## In2MnTeO8 [Cmmm], Mg substituting for In, 1 in 4
PBEsol+DMFT results
maximum long-time d-shell magnetic moment in the paramagnetic phase: 2.971 μB
maximum equal-time d-shell moment: 3.185 μB

## NiAl2O4 [I41/amd], Pt substituting for Al, 1 in 8
PBEsol+DMFT results
maximum long-time d-shell magnetic moment in the paramagnetic phase: 1.914 μB
maximum equal-time d-shell moment: 1.940 μB

## SRO (SrRuO3) [I4/mcm]
PBEsol+DMFT results
maximum long-time d-shell magnetic moment in the paramagnetic phase: 1.179 μB
maximum equal-time d-shell moment: 1.836 μB

## Ta4Nb3 [P6/mmm]
PBEsol+DMFT results
maximum long-time d-shell magnetic moment in the paramagnetic phase: 0.057 μB
maximum equal-time d-shell moment: 1.721 μB
effective mass enhancement: 1.030